Calculated properties

According to GW (G0W0@HSE06), InAlB₂P₄ (Pmm2, #25) (at 5 GPa) has a calculated electronic band gap of 1.02 eV.